Simulation summary

Task: estimate the transition-state theory on ωB97M-V//r²SCAN+rVV10 result for the reaction OH* + PhPO3H2 → C6H6O3P* + H2O (PhPO3H2 = phenylphosphonic acid) on amorphous Al2O3 with 7.2 OH/nm² (lateral cell area 1.11 nm², under 10 Pa of gas) (remark: r2SCAN+rVV10 missed its lab check on sticking probabilities; includes a surface proton's move; one patch of a glass that a learned potential made; the slab has a lower form; with estimated vibrations).
Answer: log10 of the net rate per site in s⁻¹, ignoring competing reactions (150 °C) 4.3, log10 of the net rate per site in s⁻¹, ignoring competing reactions (250 °C) 4.3, log10 of the net rate per site in s⁻¹, ignoring competing reactions (350 °C) 4.2 and log10 of the net rate per site in s⁻¹, ignoring competing reactions (450 °C) 4.2

Task: estimate the PBEsol (partly with r²SCAN force constants) + T-matrix and Boltzmann transport result for a vacancy on the N sublattice of c-boron nitride (charge state +1, free-carrier scattering neglected, defect concentration 1 × 10²⁰ cm⁻³) (remark: the same calculation in r2SCAN missed its lab check on dopants that give free carriers; the defect's scattering is probably a little low; from a small supercell, whose images affect the defect strongly; a lower structure may have been missed; this charge state may not be the stable one).
Answer: reduction of the lattice thermal conductivity at 300 K 52 % and added thermal resistivity at 300 K 1.2 m K/kW

Q: What does r²SCAN+rVV10 give for monolayer MoS2 with 5.7 S atoms per nm² each replaced by 2 O (1.40 nm² slab cell) (remark: a rebuilt layer, which a real surface needn't reach)?
A: The shift of the vacuum level from the unmodified surface (against the potential deep in the slab) is 1.76 eV.

Task: estimate the ωB97M-V//ωB97X-D3(BJ) result for cleavage of the CBr2–H bond in gas-phase CHBr2 (remark: not checked against measurements).
Answer: bond dissociation energy at 0 K 3.72 eV

Q: What does HSE06+rVV10 on r²SCAN+rVV10 geometries give for Pt adatom on a free-standing 1H-MoTe2 monolayer containing a single top-layer Te vacancy (remark: not checked against measurements; from below, a trap on the path costs more to leave)?
A: The barrier to pass through the sheet from where it lands (from above) is 3.37 eV and the barrier to pass through the sheet from where it lands (from below) is 0.63 eV.

Q: What does transition-state theory on rev-vdW-DF2//r²SCAN+rVV10 give for the reaction C6H6N* + H2 → aniline + H* at a full inhibitor layer of aniline (bound by aniline + OH* → C6H6N* + H2O; 3.6 per nm²) on wurtzite-type CoO(0001) surface with a bridging OH coverage of 5.7 nm⁻² (model of the native oxide of Co) (lateral cell area 1.40 nm², under 10 Pa of gas) (remark: r2SCAN+rVV10 missed its lab check on layers' densities and losses; includes a rearrangement of the surface; the reference surface relaxed to a lower form; the surface rearranged as it relaxed; this method nearly closes the oxide's gap)?
A: The log10 of the net rate per site in s⁻¹, ignoring competing reactions (150 °C) is -2.3, the log10 of the net rate per site in s⁻¹, ignoring competing reactions (250 °C) is -1.3, the log10 of the net rate per site in s⁻¹, ignoring competing reactions (350 °C) is -0.7 and the log10 of the net rate per site in s⁻¹, ignoring competing reactions (450 °C) is -0.2.

Task: estimate the r²SCAN+rVV10 result for a freestanding (001)-oriented HfO2 thin film 2 cation layers thick, cut from the ferroelectric orthorhombic Pca2_1 phase (polar axis [001], adsorbed F⁻ on the + face and O → F on the − face, 1 each per 26 Å², faces named by the polarization before relaxation) (remark: not checked against measurements; the film left that phase as it relaxed, and what it became depends on the search).
Answer: mean bond length of O bound to 4 cations (at the polarization's negative face) 2.21 Å and mean Bader charge of O bound to 4 cations (at the polarization's negative face) -1.34 e

Task: estimate the HSE06 on r²SCAN geometries result for an O atom (bonded to 2 In and 2 Zn at 2.01 to 2.25 Å) in a-InGaZnO4 (low density, 5.24 g/cc) (defect-free, melt-quenched sample 1) (remark: such values missed their lab check; a learned potential made the glass).
Answer: quadrupole coupling C_Q of ¹⁷O -3.41 MHz

Q: What does HSE06 give for AlN (wurtzite), La content 8.33% of cation sites (fully relaxed, single Al44La4N48 SQS)?
A: The static permittivity perpendicular to c (at fixed strain) is 9.28 and the static permittivity along c (at fixed strain) is 11.18.

Task: estimate the HISS + transition-state theory with r²SCAN prefactors result for interstitial H in amorphous Ga-Zn-O with an Ga/Zn atomic ratio of 1/2 (realization no. 3 of the 156-atom cell) (remark: a learned potential made the glass; the activation energy is too high, to judge by measurements).
Answer: log10 of the defect's diffusivity in cm²/s (at 100 °C, Fermi level at the conduction band minimum, with trapping at charge -1) -23.2, log10 of the defect's diffusivity in cm²/s (at 200 °C, Fermi level at the conduction band minimum, with trapping at charge -1) -18.3, log10 of the defect's diffusivity in cm²/s (at 300 °C, Fermi level at the conduction band minimum, with trapping at charge -1) -15.1 and log10 of the defect's diffusivity in cm²/s (at 400 °C, Fermi level at the conduction band minimum, with trapping at charge -1) -12.9

Task: estimate the scalar-relativistic r²SCAN result for a pair of neutral Cd and Bi atoms in vacuum (lowest-lying state found, taken as positive with the positive pole at Bi).
Answer: dipole moment (2.6 Å apart) 0.32 D and dipole moment (2.8 Å apart) 0.09 D

Q: What does rev-vdW-DF2 with HSE06 band edges give for an erbium-on-tungsten substitution (ErW) in tungstenite (tungsten(IV) sulfide) in #194 (chemical potentials referenced to the elemental phases) (remark: the guest's 4f shell is frozen; not checked against measurements)?
A: The formation energy with Fermi level in mid gap is 0.03 eV and the most stable charge with Fermi level in mid gap is -1 e.

Q: What does PBEsol + Landauer transport give for the Σ57 (227)[1-10] symmetric tilt grain boundary in CsCl-type RuAl (remark: the same calculation in r2SCAN missed its lab check on pure metals' clean boundaries)?
A: The specific resistance is 0.863 fΩ m², the mean electron reflection probability is 53.4 % and the Landauer conductance per area is 0.6188 ×10¹⁵ S/m².

Task: estimate the r²SCAN-D4//ωB97X-D3(BJ) result for gaseous TiCl(OMe) (name: chloro(methoxo)titanium) (remark: the singlet is spin-contaminated, so the true gap is probably about twice this).
Answer: electronic energy of the singlet relative to the triplet 0.44 eV

Task: estimate the B2GP-PLYP-D3(BJ)//ωB97X-D3(BJ) result for cleavage of the Au(CO)–Cl bond in gas-phase AuCl(CO) (remark: not checked against measurements).
Answer: bond dissociation energy at 0 K 4.63 eV

Task: estimate the scalar-relativistic Hartree-Fock result for a pair of neutral Zn and In atoms in vacuum (state: lowest found, energy reference: free atoms) (remark: not checked against measurements).
Answer: interaction energy (0.7 Å apart) 682.2 eV, interaction energy (0.8 Å apart) 421.6 eV, interaction energy (0.9 Å apart) 268.8 eV, interaction energy (1 Å apart) 172.1 eV, interaction energy (1.1 Å apart) 107.7 eV and interaction energy (1.2 Å apart) 68.24 eV

Q: What does r²SCAN+rVV10 give for one H2 molecule in borophosphosilicate glass (BPSG) with 3 B and 2 P atoms per 14 Si atoms (Si28B6P4O75 cell) (most stable site in a single supercell, center 2.98 Å from the nearest unperturbed host atom, shortest guest–host distance d(H–O) = 2.73 Å, static) (remark: the glass is a bond-switching model)?
A: The Bader charge of the molecule is 0.00 e, the bond length in the molecule is 0.747 Å, the largest displacement of an atom of the glass is 0.02 Å and the strain energy of the glass is 0.00 eV.

Q: What does r²SCAN+rVV10//rev-vdW-DF2 give for CH3CH2CH2* → CH3CHCH2* + H* on the Al-terminated Al3Ti(110) surface (remark: the same calculation in rev-vdW-DF2 missed its lab check)?
A: The activation barrier from the adsorbed reactant is 1.15 eV.

Task: estimate the PBEsol on HSE06 geometries result for an interstitial nitrogen atom (N(i)) in c-indium sesquioxide (charge 0, spin 1/2, about C1 symmetry, nucleus: In with 6 O at 2.07 to 2.30 Å, 2.99 Å from the atom with the most spin).
Answer: quadrupole coupling eQVzz/h of ¹¹⁵In 178 MHz and net spin on the atom (in its Voronoi cell) 0.000 electrons

Q: What does RPBE//rev-vdW-DF2 give for the reaction Al(CH3CH(CH2)CH3)(Cp)* → Al(Cp)* + CH3CH(CH2)CH3* on Al-terminated θ-CuAl2(001) (remark: this method puts whole depositions too far uphill; a bond is so stretched that an adsorbate may be little more than its pieces)?
A: The reaction energy (each species adsorbed separately) is -0.45 eV.

Task: estimate the CCSD(T)//ωB97X-D3(BJ) result for the gas-phase dissociative ionization e⁻ + MgH(OEt) → MgH⁺ + OEt + 2 e⁻ (remark: not checked against measurements; a structure keeps a stray imaginary mode).
Answer: thermochemical threshold energy at 0 K 11.19 eV

Task: estimate the PBE0-D3(BJ)//ωB97X-D3(BJ) result for dissociative electron attachment to gas-phase SiCl2I yielding Cl⁻ and SiClI (remark: not checked against measurements).
Answer: thermochemical threshold energy at 0 K -0.47 eV

Task: estimate the r²SCAN+rVV10 result for the reaction H(g) + SiH3* → SiH2* + H2(g) (abstraction by a radical) at a surface C atom on otherwise H-terminated 4H-SiC(000-1) (hydrogen attached to an adjacent carbon atom, in-plane cell area 0.98 nm²) (remark: its k-points omit Γ, so the gap may be too wide).
Answer: highest occupied level of the slab (before the step, relative to vacuum) -4.56 eV, lowest unoccupied level of the slab (before the step, relative to vacuum) -1.32 eV, highest occupied level of the slab (after the step, with any gaseous product gone, relative to vacuum) -4.59 eV and lowest unoccupied level of the slab (after the step, with any gaseous product gone, relative to vacuum) -2.54 eV

Task: estimate the r²SCAN+rVV10 result for the band of the O-C stretch of CH3 bonded to O (mixed with the skeletal bend at Si bonded to C and three O; Si-O stretch of O bonded to C and Si; the higher in wavenumber of 2 such; one mode per cell) at the reacting site after the step O-H* + SiPh(OMe)3 → O-SiPh(OMe)2* + MeOH on amorphous SiO2 with 4.1 OH/nm² (1.5 nm² per periodic cell) (remark: not checked against measurements; one small patch, and a learned potential made the glass; the product may have lower forms).
Answer: infrared intensity (per cell, field normal to the surface) 71 km/mol